{"formula": "Ca3YZr2N6", "sg": "C2/m", "xc": "r2SCAN meta-GGA", "bare intraband plasma frequency ħω_p [eV]": 2.41, "lowest principal unscreened plasma frequency [eV]": 2.31, "lowest-energy plasmon [eV]": 12.93, "total solar absorptance of an opaque surface [%]": 71, "daylight transmittance of a 10 nm film [%]": 54, "width of the energy range where the principal components of Re ε differ in sign [eV]": 0.00}